crystal  symmetry  system  theory  remark  result  experiment
Ti2Zr2HfN5  R-3m  biaxially strained by -2.4% in the (0001) plane  GGA-PBEsol  -  unit-cell parameter a 3.053 Å; lattice constant c 38.76 Å; crystallographic density Dx 8.384 g cm⁻³; average nearest-neighbour interatomic distance 2.164 Å; shortest bond length from Hf to its first coordination sphere 2.201 Å; maximum first-shell bond length around hafnium 2.201 Å  -
W3TaN4  Amm2  biaxially strained by +1% in the (001) plane  GGA-PBE  -  unit-cell parameter a 2.922 Å; unit-cell edge length b 5.861 Å; lattice constant c 9.952 Å; crystallographic density Dx 15.36 g cm⁻³; average nearest-neighbour interatomic distance 2.211 Å; shortest bond length from N to its first coordination sphere 2.203 Å  -
In2TeS  Fmmm  -  GGA-PBEsol  -  unit-cell parameter a 6.883 Å; unit-cell edge length b 11.34 Å; lattice constant c 11.50 Å; crystallographic density Dx 5.760 g cm⁻³; average nearest-neighbour interatomic distance 2.811 Å; shortest bond length from Te to its first coordination sphere 2.806 Å  -
PtSrSb  P-6m2  biaxially strained by +1.5% in the (0001) plane  GGA-PBEsol  -  unit-cell parameter a 4.578 Å; lattice constant c 4.350 Å; crystallographic density Dx 8.506 g cm⁻³; average nearest-neighbour interatomic distance 2.903 Å; shortest bond length from Pt to its first coordination sphere 2.643 Å; maximum first-shell bond length around platinum 2.643 Å  unstrained PtSrSb (ordered AlB2 type, P-6m2): a = 4.504, c = 4.507 Å
MnHfO2Br2  Pmm2  +1.2% uniaxial strain along [010]  rev-vdW-DF2  -  unit-cell parameter a 3.563 Å; unit-cell edge length b 4.014 Å; lattice constant c 8.555 Å; crystallographic density Dx 5.772 g cm⁻³; average nearest-neighbour interatomic distance 2.262 Å; shortest bond length from Mn to its first coordination sphere 2.191 Å  -
SnTiSr2O6  I4/m  +2% uniaxial strain parallel to [001]  GGA-PBE  -  unit-cell parameter a 5.622 Å; lattice constant c 8.279 Å; crystallographic density Dx 5.557 g cm⁻³; average nearest-neighbour interatomic distance 2.122 Å; shortest bond length from Ti to its first coordination sphere 1.967 Å; maximum first-shell bond length around titanium 2.023 Å  -
ZrTiBa2O6  P4/mmm  at a pressure of 3 GPa  GGA-PBEsol  -  unit-cell parameter a 4.074 Å; lattice constant c 8.085 Å; crystallographic density Dx 6.309 g cm⁻³; average nearest-neighbour interatomic distance 2.162 Å; shortest bond length from Zr to its first coordination sphere 2.037 Å; maximum first-shell bond length around zirconium 2.109 Å  -
AlPtMo3Nb3  R3  +1% uniaxial strain parallel to [0001]  GGA-PBE  -  unit-cell parameter a 7.180 Å; lattice constant c 8.866 Å; crystallographic density Dx 9.926 g cm⁻³; average nearest-neighbour interatomic distance 2.598 Å; shortest bond length from Mo to its first coordination sphere 2.525 Å; maximum first-shell bond length around molybdenum 3.151 Å  -
CdPtC2  P4/nmm  -  GGA-PBE  -  unit-cell parameter a 4.030 Å; lattice constant c 6.824 Å; crystallographic density Dx 9.933 g cm⁻³; average nearest-neighbour interatomic distance 1.775 Å  -
SnSSe  P21/m  -  r2SCAN+D3(BJ)  -  unit-cell parameter a 6.115 Å; unit-cell edge length b 3.745 Å; lattice constant c 6.474 Å; crystallographic density Dx 5.147 g cm⁻³; average nearest-neighbour interatomic distance 2.616 Å; lattice angle β of the conventional cell 90.61 deg  -
NaSbSTe  Pmm2  -  GGA-PBE  -  unit-cell parameter a 4.295 Å; unit-cell edge length b 5.739 Å; lattice constant c 13.29 Å; crystallographic density Dx 4.631 g cm⁻³; average nearest-neighbour interatomic distance 2.822 Å; shortest bond length from Na to its first coordination sphere 2.783 Å  -
Cu3Ni  R-3m  biaxially strained by +1% in the (0001) plane  GGA-PBEsol  -  unit-cell parameter a 2.520 Å; lattice constant c 24.40 Å; crystallographic density Dx 9.255 g cm⁻³; average nearest-neighbour interatomic distance 2.489 Å; shortest bond length from Ni to its first coordination sphere 2.478 Å; maximum first-shell bond length around nickel 2.520 Å  -
Sn3BaO4  Cm  -  rev-vdW-DF2  -  unit-cell parameter a 5.255 Å; unit-cell edge length b 4.852 Å; lattice constant c 11.60 Å; crystallographic density Dx 6.261 g cm⁻³; average nearest-neighbour interatomic distance 2.186 Å; lattice angle β of the conventional cell 90.97 deg  -
RbCsCl8  Pc  biaxially strained by -0.75% in the (100) plane  GGA-PBE  doubtful  unit-cell parameter a 9.491 Å; lattice constant c 10.26 Å; maximum first-shell bond length around cesium 4.357 Å; lattice strain perpendicular to the (100) planes 1.132 %  -
GeSiCSn  P3m1  -  rev-vdW-DF2  -  unit-cell parameter a 3.361 Å; lattice constant c 15.25 Å; crystallographic density Dx 5.152 g cm⁻³; average nearest-neighbour interatomic distance 2.205 Å  -
SnSiO4  Cmmm  biaxially strained by +1.6% in the (100) plane  GGA-PBE  -  unit-cell parameter a 6.280 Å; unit-cell edge length b 6.611 Å; lattice constant c 3.028 Å; crystallographic density Dx 5.569 g cm⁻³; average nearest-neighbour interatomic distance 1.861 Å; shortest bond length from Sn to its first coordination sphere 2.043 Å  -